HSEsol predicts that Zn2Fe2Ge [P-3m1, no. 164] has a lowest zone-centre optic mode frequency (negative when imaginary) of 25.45 1/cm.
r²SCAN predicts that Co2BaSbAs [I4mm, no. 107] (remark: doubtful: the cells may be in different spin or electronic states, so their differences needn't come from the stated change) has a lowest zone-centre optic mode frequency (negative when imaginary) of 88.77 1/cm.
SG4 predicts that cesium hexafluorobromate [R-3m, no. 166] (+2.25% isotropic strain within the (11-20) plane) has a lowest zone-centre optic mode frequency (negative when imaginary) of -27.43 1/cm.
AM05 predicts that rock-salt ZrN [Fm-3m] (-2.4% biaxial strain in the (111) plane, other dimensions held) has a lowest zone-centre optic mode frequency (negative when imaginary) of 545.3 1/cm.
r²SCAN gives TaRbSCl4 [C2, no. 5] (-1% isotropic strain within the (010) plane) a lowest zone-centre optic mode frequency (negative when imaginary) of 45.56 1/cm, an average high-frequency dielectric constant of 3.243 and an isotropically averaged refractive index n(λ → ∞) of 1.801.
rVV10 predicts that Mo2Ti2Se5Te3 [P3m1, no. 156] has a lowest zone-centre optic mode frequency (negative when imaginary) of 12.17 1/cm.
PET-OMAD-S (machine-learned potential) predicts that ordered Mo0.5W1.5Ta [Cmm2, no. 35] has a lowest zone-centre optic mode frequency (negative when imaginary) of 54.03 1/cm.
SevenNet-0 (machine-learned potential) predicts that ScTiMn4 [F-43m] has a lowest zone-centre optic mode frequency (negative when imaginary) of 127.6 1/cm.
PET-MAD-S 1.6 (machine-learned potential) predicts that CuIn [P63/mmc, no. 194] (under an applied pressure of 5 GPa) has a lowest zone-centre optic mode frequency (negative when imaginary) of 112.7 1/cm.
GGA-PBEsol gives Sr3CaZn2 [P4/mmm] a lowest zone-centre optic mode frequency (negative when imaginary) of 49.49 1/cm, a phonon-limited in-plane resistivity ρab at 300 K of 33.73 μΩ·cm, a phonon contribution to the c-axis resistivity at 300 K of 53.88 μΩ·cm, an electron-phonon coupling constant λ of 0.247 and a mean free path of electrons at 300 K of 7.159 nm.
GGA-PBEsol gives ScZnAlO4 [R3m] a lowest zone-centre optic mode frequency (negative when imaginary) of 106.7 1/cm, an average high-frequency dielectric constant of 4.096, an isotropically averaged refractive index n(λ → ∞) of 2.024 and a birefringence (ne − no) of -0.057.
r2SCAN+D3(BJ) gives SiSbSe3 [R-3] a lowest zone-centre optic mode frequency (negative when imaginary) of 35.10 1/cm.